DFT results

MnPdTe [#160] | LDA | net moment: 0.00 μB per atom
Mn3Ag5 [#10] | HSE06 (remark: doubtful: it includes the strain energy of another functional's geometry) | energy of formation: 0.06 eV per atom
CrPt4PdP [#123] | PET-OMat-S (machine-learned potential) | shear modulus (Hill average): 61.12 GPa | Young's modulus (Hill average): 165.2 GPa | elastic constant C11: 255.5 GPa | elastic constant C12: 181.2 GPa | elastic constant C13: 129.3 GPa | elastic constant C33: 274.6 GPa
L12 TiPd3, -3% biaxial strain in the (111) plane, other dimensions held | PBEsol | calculated band gap: 0.00 eV
Cd3HgTe4 [#42], +1.5% uniaxial strain along [110] | PET-OMat-S (machine-learned potential) | volume: 36.7 Å³ per atom
MnNi2In3 [#123], at 6 GPa | HSE06 | volume: 15.8 Å³ per atom
SrGeTe2 [P4/mmm], on the lattice of CaGeTe2 | LDA (remark: doubtful) | hole mass (harmonic mean over directions): 0.127 m_e
Co2AlSn2 [#164] | PBEsol | volume: 15.7 Å³ per atom